formula & symmetry & functional & remark & energy of mixing from K3RbAg2Bi2 and Na3RbAg2Bi2 in the Pm structure [meV/atom] \\
\hline
monoclinic ordered K₀.₅NaRb₀.₅AgBi & #6 & HSE06 & doubtful: it includes the strain energy of another functional's geometry & 12.20 \\